formula	space group	method	remark	result
cesium magnesium zinc arsenide CsMg₂Zn₂As₃	Pmmm	DFT (PBEsol)	-	hole conductivity effective mass (directional harmonic mean) 0.251 m0; Hill-averaged shear modulus G_H 21.93 GPa; E_Hill 53.73 GPa; Hill-averaged Poisson ratio 0.225; isotropic aggregate V_P 3.673 km/s
Ca2Br7Cl	P1	optB88-vdW	-	hole conductivity effective mass (directional harmonic mean) 2.085 m0; formation energy referenced to the P1̄ phases of CaCl₄ and CaBr₄ 22.14 meV/atom
lithium bismuth antimonide Li₉BiSb₂	Immm	DFT (PBEsol)	-	hole conductivity effective mass (directional harmonic mean) 0.252 m0; Hill-averaged shear modulus G_H 26.13 GPa; E_Hill 61.84 GPa; highest Γ-point phonon frequency of the simulation cell 400.4 cm-1; formation energy referenced to the Fm3̄m phases of Li₃Sb and Li₃Bi 1.212 meV/atom; Hill-averaged Poisson ratio 0.183
ScSeF	P4/nmm	DFT (r2SCAN)	-	hole conductivity effective mass (directional harmonic mean) 0.470 m0
AgCd₂InSe₂S₂	Fmm2	DFT (r2SCAN)	-	hole conductivity effective mass (directional harmonic mean) 0.348 m0
InAl5As4Sb2	P3m1	LAK	doubtful: the gap is so narrow that the bands may be inverted	hole conductivity effective mass (directional harmonic mean) 0.251 m0
W₃Te₅Se	Cm	rVV10	-	hole conductivity effective mass (directional harmonic mean) 1.281 m0; Hill-averaged shear modulus G_H 25.83 GPa; E_Hill 64.10 GPa; Hill-averaged Poisson ratio 0.241
potassium barium rhenium oxide KBa₂ReO₆	Fm3̄m	vdW-DF-cx	doubtful	hole conductivity effective mass (directional harmonic mean) 2.352 m0
Rb₂NaAsBr₂Cl₄	I4/mmm	r2SCAN+rVV10	doubtful	hole conductivity effective mass (directional harmonic mean) 2.303 m0
CdMg₄S₄Se	I4̄m2	SCAN+rVV10	doubtful	hole conductivity effective mass (directional harmonic mean) 0.650 m0
magnesium antimonide MgSb₂	I4₁22	DFT (PBEsol)	-	hole conductivity effective mass (directional harmonic mean) 0.172 m0; Hill-averaged shear modulus G_H 11.99 GPa; E_Hill 32.01 GPa; elastic modulus C11 36.39 GPa; elastic modulus C12 30.73 GPa; elastic modulus C13 24.78 GPa
calcium vanadium oxide Ca₂VO₃	Immm	BLYP	doubtful	hole conductivity effective mass (directional harmonic mean) 4.338 m0
CsRbPb2I6	Pmn21	AM05	-	hole conductivity effective mass (directional harmonic mean) 0.778 m0
Cs₂Li₄Br₅Cl	I4̄2m	DFT-LDA	doubtful	hole conductivity effective mass (directional harmonic mean) 1.349 m0
cadmium lead telluride CdPbTe₂	R3m	DFT (r2SCAN)	-	hole conductivity effective mass (directional harmonic mean) 0.561 m0
strontium calcium oxide Sr₂CaO₃	P3̄m1	DFT (PBEsol)	-	hole conductivity effective mass (directional harmonic mean) 0.807 m0; Hill-averaged shear modulus G_H 63.85 GPa; E_Hill 157.8 GPa; elastic modulus C11 179.8 GPa; elastic modulus C12 57.68 GPa